Crystal & Case & Theory & Remark & Infrared intensity (per cell, summed over both in-plane directions) [km/mol] \\
\hline
hydroxylated α-cristobalite SiO2(101) (single silanols, 4.9 OH/nm²) & band of the O-H stretch of weakly hydrogen-bonded OH bonded to Si (4 modes per cell) at the reacting site before the step O-MoOCl3* + H → O-MoOCl2* + HCl (earlier: MoOCl4 binds at O-H and loses Cl as HCl), 1.6 nm² cell & PBEsol & not checked against measurements; rough, from few k-points & 1100 \\